Relaxed structures from a DFT study of interstitial H at the threading edge (a-type) dislocation in AlN (P63mc)

They can include metastable forms and reference structures, such as a clean host or a free molecule. Learned potentials proposed many of the starting structures, and made any amorphous part.

The defect in the dipole's cell (Al340HN340, net moment 1 μB), relaxed in r2SCAN:
681
Lattice="26.4386 0 -0.0002 1.6211 26.9622 -0.0001 0 0 9.9566" pbc="T T T"
N 9.001 9.064 1.821
N 22.242 16.206 1.833
N 23.654 18.905 1.824
N 22.147 0.132 1.901
N 18.879 0.189 1.903
N 25.449 0.234 1.9
N 2.339 0.411 1.897
N 15.549 0.395 1.898
N 5.659 0.592 1.898
N 12.23 0.598 1.899
N 8.947 0.68 1.9
N 20.541 2.818 1.896
N 23.77 2.815 1.896
N 0.604 2.916 1.897
N 17.296 2.914 1.899
N 3.921 3.089 1.898
N 13.989 3.105 1.899
N 7.281 3.304 1.901
N 10.632 3.322 1.902
N 18.992 5.529 1.894
N 22.167 5.476 1.892
N 25.351 5.505 1.893
N 2.137 5.624 1.897
N 15.787 5.662 1.899
N 5.431 5.84 1.905
N 12.499 5.889 1.907
N 8.986 6.253 1.932
N 20.659 8.196 1.884
N 23.72 8.173 1.883
N 17.623 8.312 1.885
N 26.777 8.251 1.883
N 3.345 8.433 1.88
N 14.644 8.504 1.881
N 6.231 8.722 1.858
N 11.779 8.783 1.856
N 22.205 10.882 1.874
N 25.194 10.912 1.874
N 19.231 10.985 1.877
N 1.707 11.085 1.877
N 16.302 11.192 1.88
N 4.611 11.343 1.872
N 13.398 11.412 1.872
N 7.502 11.61 1.858
N 10.498 11.633 1.858
N 20.746 13.634 1.867
N 23.7 13.567 1.861
N 26.625 13.731 1.87
N 17.854 13.893 1.88
N 3.086 13.993 1.876
N 14.93 14.08 1.876
N 6.008 14.22 1.871
N 9.001 14.309 1.869
N 11.998 14.258 1.871
N 25.134 16.344 1.857
N 1.565 16.649 1.876
N 19.409 16.601 1.884
N 16.463 16.76 1.877
N 4.499 16.861 1.876
N 13.509 16.913 1.877
N 7.49 16.976 1.876
N 10.508 16.992 1.876
N 21.089 19.317 1.899
N 26.403 19.291 1.871
N 18.077 19.428 1.876
N 2.903 19.495 1.878
N 5.922 19.623 1.881
N 15.085 19.567 1.882
N 8.982 19.679 1.882
N 12.045 19.658 1.882
N 24.102 21.759 1.905
N 19.898 21.998 1.851
N 27.405 22.031 1.894
N 4.182 22.204 1.89
N 16.798 22.178 1.887
N 7.365 22.311 1.889
N 10.525 22.341 1.889
N 13.668 22.293 1.889
N 22.105 24.383 1.912
N 25.487 24.499 1.905
N 2.396 24.707 1.897
N 18.713 24.651 1.897
N 5.687 24.876 1.895
N 15.405 24.865 1.895
N 8.937 24.976 1.894
N 12.163 24.974 1.895
H 20.522 21.22 2.102
Al 22.241 17.922 2.441
Al 22.152 1.949 2.475
Al 18.904 2.007 2.475
Al 25.424 2.036 2.476
Al 2.295 2.203 2.477
Al 15.605 2.195 2.475
Al 5.63 2.392 2.477
Al 12.275 2.402 2.476
Al 8.957 2.493 2.476
Al 20.568 4.621 2.477
Al 23.763 4.617 2.477
Al 0.548 4.71 2.479
Al 17.362 4.718 2.478
Al 3.821 4.875 2.482
Al 14.1 4.898 2.48
Al 7.171 5.088 2.505
Al 10.735 5.117 2.496
Al 19.104 7.329 2.481
Al 22.183 7.273 2.479
Al 25.273 7.301 2.48
Al 1.908 7.415 2.483
Al 16.059 7.459 2.483
Al 4.916 7.607 2.486
Al 13.079 7.655 2.485
Al 7.76 7.916 2.489
Al 10.271 7.959 2.496
Al 20.69 9.989 2.479
Al 23.708 9.963 2.478
Al 26.719 10.043 2.479
Al 17.705 10.112 2.48
Al 3.242 10.229 2.479
Al 14.772 10.308 2.478
Al 6.145 10.501 2.474
Al 11.873 10.556 2.475
Al 9.006 10.762 2.473
Al 22.207 12.66 2.474
Al 25.202 12.69 2.475
Al 19.235 12.774 2.477
Al 1.708 12.875 2.476
Al 16.33 12.998 2.476
Al 4.614 13.132 2.476
Al 13.411 13.199 2.476
Al 7.525 13.361 2.478
Al 10.489 13.382 2.478
Al 23.718 15.323 2.468
Al 20.732 15.404 2.473
Al 26.646 15.509 2.474
Al 17.878 15.703 2.474
Al 3.094 15.786 2.476
Al 14.943 15.872 2.476
Al 6.023 15.994 2.478
Al 11.99 16.031 2.478
Al 9.003 16.078 2.478
Al 25.12 18.101 2.467
Al 1.498 18.443 2.475
Al 19.528 18.432 2.463
Al 16.541 18.548 2.474
Al 4.447 18.645 2.477
Al 13.541 18.697 2.476
Al 7.466 18.755 2.477
Al 10.509 18.771 2.477
Al 22.834 20.422 2.471
Al 25.888 21.025 2.462
Al 18.275 21.191 2.462
Al 2.634 21.264 2.469
Al 5.804 21.403 2.473
Al 12.083 21.444 2.474
Al 15.196 21.351 2.47
Al 8.953 21.462 2.474
Al 23.852 23.566 2.47
Al 20.331 23.731 2.461
Al 27.224 23.808 2.471
Al 4.084 23.987 2.472
Al 16.994 23.955 2.468
Al 7.333 24.099 2.473
Al 10.546 24.131 2.474
Al 13.753 24.081 2.473
Al 22.128 26.24 2.471
Al 25.441 26.309 2.474
Al 2.335 26.495 2.475
Al 18.788 26.453 2.465
Al 5.654 26.668 2.474
Al 15.467 26.658 2.473
Al 8.938 26.775 2.474
Al 12.191 26.773 2.474
N 7.727 7.833 4.343
N 10.3 7.858 4.345
N 9.009 10.732 4.33
N 23.728 15.295 4.343
N 22.238 17.86 4.305
N 25.104 18.094 4.334
N 18.902 2.029 4.387
N 22.153 1.968 4.387
N 25.426 2.061 4.386
N 2.297 2.232 4.386
N 15.603 2.223 4.386
N 5.636 2.42 4.391
N 12.273 2.426 4.391
N 8.959 2.515 4.391
N 20.569 4.632 4.382
N 23.764 4.63 4.381
N 0.546 4.728 4.382
N 17.366 4.731 4.384
N 3.819 4.897 4.386
N 14.106 4.917 4.387
N 7.195 5.125 4.394
N 10.727 5.144 4.395
N 19.109 7.324 4.373
N 22.184 7.272 4.373
N 25.27 7.301 4.372
N 1.897 7.409 4.37
N 16.074 7.446 4.371
N 4.888 7.584 4.364
N 13.113 7.627 4.365
N 20.687 9.976 4.367
N 23.71 9.953 4.366
N 26.726 10.029 4.366
N 17.698 10.092 4.368
N 3.249 10.21 4.366
N 14.768 10.285 4.368
N 6.152 10.473 4.356
N 11.871 10.525 4.355
N 22.205 12.643 4.359
N 19.218 12.748 4.363
N 25.215 12.672 4.359
N 1.725 12.856 4.364
N 16.316 12.973 4.368
N 4.631 13.11 4.363
N 13.399 13.177 4.364
N 7.536 13.341 4.353
N 10.483 13.362 4.353
N 20.712 15.368 4.351
N 26.658 15.495 4.357
N 17.862 15.674 4.366
N 3.107 15.766 4.365
N 14.932 15.855 4.368
N 6.032 15.979 4.363
N 11.983 16.017 4.364
N 9.004 16.066 4.362
N 1.489 18.425 4.365
N 19.509 18.386 4.362
N 16.546 18.542 4.37
N 4.445 18.635 4.37
N 13.541 18.689 4.371
N 7.465 18.751 4.37
N 10.508 18.767 4.37
N 22.701 20.53 4.374
N 25.847 21.035 4.39
N 18.359 21.198 4.364
N 2.619 21.271 4.384
N 5.799 21.411 4.38
N 12.09 21.448 4.378
N 15.219 21.352 4.376
N 8.953 21.469 4.378
N 23.836 23.595 4.398
N 20.341 23.737 4.376
N 27.215 23.832 4.388
N 4.081 24.009 4.385
N 17.009 23.969 4.387
N 7.334 24.117 4.383
N 10.55 24.145 4.382
N 13.761 24.094 4.384
N 22.123 26.26 4.394
N 25.441 26.337 4.391
N 2.336 26.525 4.387
N 18.788 26.491 4.381
N 5.658 26.696 4.387
N 15.468 26.681 4.388
N 8.942 26.796 4.387
N 12.193 26.792 4.387
Al 5.421 5.851 4.942
Al 12.515 5.898 4.939
Al 8.994 6.312 4.863
Al 9.004 9.006 4.943
Al 23.592 18.901 4.948
Al 18.877 0.225 4.963
Al 22.151 0.161 4.964
Al 25.454 0.264 4.964
Al 2.341 0.442 4.964
Al 15.543 0.432 4.965
Al 5.662 0.617 4.963
Al 12.229 0.62 4.963
Al 8.948 0.699 4.962
Al 20.542 2.839 4.964
Al 23.774 2.838 4.963
Al 0.605 2.943 4.963
Al 17.295 2.94 4.962
Al 3.921 3.117 4.961
Al 13.988 3.132 4.96
Al 7.282 3.333 4.955
Al 10.632 3.345 4.955
Al 18.997 5.539 4.962
Al 22.169 5.487 4.963
Al 25.35 5.518 4.962
Al 2.129 5.638 4.958
Al 15.797 5.672 4.957
Al 20.66 8.193 4.966
Al 23.72 8.172 4.965
Al 26.776 8.247 4.966
Al 17.626 8.303 4.966
Al 3.34 8.421 4.966
Al 14.652 8.487 4.965
Al 6.235 8.691 4.957
Al 11.775 8.745 4.957
Al 22.204 10.871 4.967
Al 25.201 10.901 4.967
Al 19.222 10.969 4.967
Al 1.717 11.069 4.966
Al 16.294 11.171 4.965
Al 4.625 11.321 4.964
Al 13.388 11.388 4.965
Al 7.516 11.581 4.962
Al 10.489 11.604 4.963
Al 23.706 13.549 4.966
Al 20.735 13.611 4.967
Al 26.638 13.717 4.965
Al 17.84 13.866 4.963
Al 3.103 13.972 4.964
Al 14.918 14.058 4.966
Al 6.024 14.2 4.965
Al 11.986 14.238 4.966
Al 9.003 14.293 4.964
Al 22.24 16.175 4.962
Al 25.131 16.335 4.962
Al 1.573 16.628 4.965
Al 19.399 16.554 4.96
Al 16.458 16.74 4.969
Al 4.506 16.843 4.968
Al 13.502 16.896 4.969
Al 7.493 16.964 4.967
Al 10.505 16.98 4.967
Al 21.106 19.132 4.996
Al 26.369 19.266 4.971
Al 18.099 19.397 4.981
Al 2.886 19.481 4.972
Al 5.916 19.618 4.97
Al 15.091 19.552 4.971
Al 8.98 19.675 4.968
Al 12.046 19.652 4.969
Al 24.068 21.767 4.962
Al 27.385 22.039 4.966
Al 4.174 22.215 4.967
Al 16.813 22.178 4.976
Al 7.363 22.32 4.967
Al 10.528 22.347 4.967
Al 13.678 22.295 4.968
Al 22.123 24.428 4.972
Al 25.489 24.527 4.966
Al 2.394 24.732 4.966
Al 18.692 24.721 4.978
Al 5.688 24.898 4.966
Al 15.405 24.884 4.968
Al 8.938 24.993 4.965
Al 12.164 24.988 4.965
Al 19.81 22.118 5.098
N 6.231 8.722 6.836
N 11.779 8.784 6.834
N 9.001 9.064 6.8
N 7.502 11.61 6.837
N 10.497 11.633 6.836
N 20.746 13.632 6.845
N 23.7 13.566 6.841
N 26.624 13.734 6.849
N 6.008 14.22 6.849
N 9.001 14.309 6.847
N 11.997 14.258 6.85
N 22.244 16.202 6.819
N 25.13 16.351 6.835
N 23.639 18.924 6.798
N 22.146 0.135 6.881
N 18.879 0.196 6.881
N 25.449 0.235 6.878
N 2.339 0.411 6.875
N 15.548 0.403 6.878
N 5.659 0.592 6.876
N 12.231 0.597 6.877
N 8.947 0.68 6.878
N 20.542 2.82 6.875
N 23.771 2.816 6.875
N 0.604 2.916 6.875
N 17.296 2.917 6.877
N 3.921 3.088 6.876
N 13.988 3.107 6.878
N 7.281 3.304 6.879
N 10.632 3.322 6.88
N 18.992 5.53 6.872
N 22.168 5.476 6.87
N 25.351 5.505 6.871
N 2.137 5.625 6.876
N 15.786 5.663 6.878
N 5.431 5.84 6.883
N 12.498 5.89 6.885
N 8.986 6.253 6.91
N 20.659 8.196 6.862
N 23.721 8.173 6.861
N 17.623 8.312 6.863
N 26.777 8.251 6.861
N 3.345 8.433 6.859
N 14.644 8.504 6.86
N 22.206 10.882 6.853
N 25.194 10.912 6.853
N 19.23 10.985 6.855
N 1.706 11.085 6.855
N 16.302 11.191 6.858
N 4.611 11.343 6.851
N 13.397 11.412 6.85
N 17.852 13.89 6.858
N 3.086 13.994 6.854
N 14.929 14.08 6.855
N 1.564 16.65 6.854
N 19.402 16.587 6.855
N 16.461 16.76 6.856
N 4.498 16.861 6.854
N 13.508 16.913 6.856
N 7.49 16.976 6.854
N 10.507 16.991 6.854
N 21.074 19.245 6.86
N 26.399 19.292 6.851
N 18.077 19.419 6.853
N 2.9 19.495 6.856
N 5.921 19.623 6.859
N 15.085 19.565 6.859
N 8.982 19.678 6.86
N 12.045 19.658 6.86
N 24.088 21.766 6.872
N 19.924 22.006 6.867
N 27.399 22.03 6.869
N 4.18 22.204 6.868
N 16.813 22.166 6.861
N 7.365 22.311 6.867
N 10.526 22.341 6.866
N 13.674 22.291 6.866
N 22.109 24.394 6.894
N 25.486 24.499 6.883
N 2.395 24.706 6.875
N 18.706 24.682 6.882
N 5.687 24.876 6.873
N 15.407 24.863 6.874
N 8.937 24.976 6.873
N 12.164 24.972 6.873
Al 22.245 17.917 7.445
Al 25.106 18.113 7.445
Al 22.767 20.453 7.441
Al 25.875 21.027 7.44
Al 18.349 21.191 7.443
Al 2.631 21.265 7.446
Al 27.222 23.807 7.45
Al 17.002 23.947 7.447
Al 18.905 2.01 7.454
Al 22.152 1.95 7.454
Al 25.424 2.036 7.455
Al 2.295 2.203 7.455
Al 15.604 2.199 7.455
Al 5.631 2.392 7.455
Al 12.275 2.402 7.455
Al 8.957 2.493 7.455
Al 20.568 4.622 7.456
Al 23.764 4.617 7.456
Al 0.549 4.71 7.457
Al 17.362 4.719 7.456
Al 3.821 4.875 7.46
Al 14.1 4.899 7.459
Al 7.171 5.088 7.483
Al 10.735 5.117 7.475
Al 19.104 7.329 7.459
Al 22.183 7.273 7.458
Al 25.273 7.302 7.459
Al 1.909 7.415 7.462
Al 16.058 7.459 7.461
Al 4.916 7.607 7.464
Al 13.079 7.655 7.463
Al 7.76 7.916 7.467
Al 10.271 7.959 7.474
Al 20.69 9.989 7.457
Al 23.709 9.963 7.456
Al 26.719 10.043 7.458
Al 17.705 10.112 7.459
Al 3.242 10.23 7.457
Al 14.771 10.308 7.456
Al 6.145 10.501 7.453
Al 11.873 10.556 7.454
Al 9.006 10.762 7.451
Al 22.207 12.66 7.453
Al 25.203 12.69 7.454
Al 19.234 12.774 7.456
Al 1.707 12.877 7.454
Al 16.329 12.997 7.455
Al 4.614 13.132 7.454
Al 13.411 13.199 7.455
Al 7.524 13.361 7.456
Al 10.488 13.382 7.456
Al 23.72 15.322 7.45
Al 20.729 15.402 7.453
Al 26.643 15.514 7.451
Al 17.874 15.699 7.456
Al 3.093 15.787 7.455
Al 14.941 15.872 7.455
Al 6.022 15.994 7.457
Al 11.989 16.031 7.457
Al 9.002 16.078 7.457
Al 1.494 18.444 7.455
Al 19.516 18.415 7.464
Al 4.445 18.645 7.455
Al 16.541 18.551 7.457
Al 13.541 18.697 7.455
Al 7.465 18.755 7.455
Al 10.508 18.771 7.455
Al 15.209 21.35 7.451
Al 5.803 21.403 7.45
Al 12.086 21.443 7.452
Al 8.953 21.462 7.452
Al 23.847 23.567 7.452
Al 20.332 23.693 7.458
Al 4.083 23.986 7.45
Al 7.333 24.099 7.451
Al 10.547 24.131 7.452
Al 13.756 24.079 7.451
Al 22.125 26.24 7.452
Al 25.44 26.31 7.452
Al 2.335 26.495 7.453
Al 18.788 26.463 7.457
Al 5.654 26.668 7.452
Al 15.468 26.657 7.452
Al 8.938 26.774 7.452
Al 12.192 26.772 7.452
N 1.896 7.41 9.349
N 16.074 7.445 9.35
N 4.888 7.584 9.342
N 13.113 7.626 9.343
N 7.727 7.833 9.322
N 10.3 7.858 9.323
N 20.687 9.977 9.345
N 23.71 9.954 9.344
N 26.725 10.031 9.344
N 17.699 10.092 9.347
N 3.249 10.211 9.344
N 14.768 10.284 9.346
N 6.151 10.473 9.334
N 11.871 10.524 9.333
N 9.009 10.732 9.308
N 22.204 12.645 9.337
N 19.218 12.749 9.342
N 25.211 12.677 9.338
N 1.724 12.856 9.342
N 16.316 12.972 9.347
N 4.63 13.11 9.341
N 13.399 13.176 9.342
N 7.535 13.34 9.331
N 10.483 13.362 9.331
N 23.717 15.309 9.323
N 20.707 15.372 9.329
N 26.656 15.494 9.335
N 17.86 15.67 9.348
N 3.106 15.766 9.344
N 14.929 15.853 9.346
N 6.032 15.979 9.341
N 11.981 16.016 9.342
N 9.003 16.066 9.34
N 22.19 17.907 9.305
N 25.1 18.091 9.313
N 1.49 18.425 9.344
N 4.445 18.635 9.348
N 13.534 18.688 9.349
N 7.464 18.751 9.348
N 10.505 18.767 9.348
N 22.826 20.529 9.334
N 18.266 21.199 9.341
N 18.901 2.024 9.367
N 22.152 1.966 9.366
N 25.427 2.061 9.364
N 2.297 2.233 9.365
N 15.604 2.218 9.367
N 5.636 2.421 9.369
N 12.273 2.427 9.37
N 8.959 2.516 9.37
N 20.569 4.63 9.36
N 23.763 4.629 9.36
N 0.546 4.728 9.361
N 17.366 4.729 9.362
N 3.818 4.898 9.365
N 14.106 4.915 9.366
N 7.195 5.126 9.372
N 10.728 5.144 9.373
N 19.109 7.323 9.351
N 22.184 7.272 9.351
N 25.27 7.301 9.35
N 19.483 18.369 9.351
N 16.528 18.537 9.351
N 25.881 21.043 9.367
N 2.628 21.272 9.361
N 5.801 21.411 9.358
N 12.082 21.448 9.355
N 15.195 21.355 9.357
N 8.951 21.469 9.356
N 23.847 23.595 9.382
N 20.339 23.699 9.379
N 27.221 23.835 9.367
N 4.083 24.01 9.363
N 16.999 23.972 9.365
N 7.334 24.117 9.361
N 10.548 24.146 9.361
N 13.756 24.097 9.362
N 22.121 26.252 9.376
N 25.442 26.338 9.369
N 2.337 26.527 9.365
N 18.791 26.473 9.372
N 5.658 26.697 9.365
N 15.466 26.683 9.366
N 8.941 26.797 9.365
N 12.192 26.794 9.365
Al 8.994 6.312 9.841
Al 18.876 0.216 9.941
Al 22.15 0.157 9.94
Al 25.454 0.265 9.942
Al 2.342 0.443 9.943
Al 15.547 0.422 9.941
Al 5.662 0.617 9.941
Al 12.229 0.62 9.94
Al 8.947 0.7 9.94
Al 20.542 2.836 9.942
Al 23.773 2.837 9.941
Al 0.605 2.943 9.941
Al 17.295 2.937 9.94
Al 3.921 3.117 9.939
Al 13.989 3.129 9.938
Al 7.283 3.333 9.933
Al 10.632 3.345 9.933
Al 18.997 5.539 9.94
Al 22.169 5.486 9.941
Al 25.349 5.518 9.94
Al 2.129 5.639 9.936
Al 15.798 5.671 9.935
Al 5.421 5.851 9.92
Al 12.515 5.897 9.917
Al 20.66 8.194 9.944
Al 23.72 8.173 9.944
Al 26.775 8.248 9.944
Al 17.626 8.303 9.944
Al 3.34 8.421 9.944
Al 14.652 8.487 9.943
Al 6.235 8.691 9.935
Al 11.775 8.745 9.935
Al 9.004 9.006 9.921
Al 22.204 10.874 9.945
Al 25.199 10.904 9.945
Al 19.223 10.97 9.945
Al 1.717 11.07 9.944
Al 16.294 11.17 9.943
Al 4.625 11.321 9.942
Al 13.388 11.387 9.943
Al 7.516 11.581 9.94
Al 10.489 11.604 9.941
Al 20.735 13.617 9.945
Al 23.701 13.558 9.944
Al 26.637 13.717 9.943
Al 17.84 13.866 9.942
Al 3.102 13.972 9.943
Al 14.917 14.057 9.944
Al 6.023 14.2 9.943
Al 11.986 14.237 9.944
Al 9.003 14.293 9.942
Al 22.226 16.206 9.932
Al 25.129 16.337 9.94
Al 1.571 16.628 9.943
Al 19.397 16.566 9.937
Al 16.456 16.739 9.944
Al 4.506 16.843 9.946
Al 13.501 16.896 9.946
Al 7.493 16.964 9.945
Al 10.504 16.98 9.945
Al 23.584 18.905 9.92
Al 21.066 19.314 9.912
Al 26.368 19.268 9.944
Al 18.084 19.406 9.94
Al 2.886 19.482 9.949
Al 5.916 19.618 9.948
Al 15.082 19.555 9.947
Al 8.979 19.676 9.946
Al 12.042 19.653 9.946
Al 24.113 21.76 9.93
Al 19.928 21.908 9.884
Al 27.4 22.042 9.943
Al 4.178 22.216 9.945
Al 16.795 22.181 9.94
Al 7.363 22.321 9.945
Al 10.524 22.348 9.945
Al 13.667 22.298 9.945
Al 22.114 24.41 9.939
Al 25.491 24.529 9.942
Al 2.396 24.734 9.944
Al 18.71 24.673 9.939
Al 5.688 24.899 9.944
Al 15.404 24.886 9.942
Al 8.938 24.993 9.943
Al 12.162 24.99 9.943
